First-principles data

We ran r²SCAN+D3(BJ) on ordered NbS₀.₇₅SeTe₀.₂₅ (P3m1, trigonal) and found that its density of electronic states g(E) within roughly 0.4 eV on either side of the Fermi level is 0.726 states/eV per atom.
We ran LAK on ordered Hf₀.₅Ti₀.₅NbO₄ (Cmm2, orthorhombic) (+1.5% uniaxial strain along [001]) and found that its density of electronic states g(E) within roughly 0.4 eV on either side of the Fermi level is 0.361 states/eV per atom, its spin polarisation in the vicinity of the Fermi level is 91.32 % and its highest spin moment of any atom is 0.667 μB.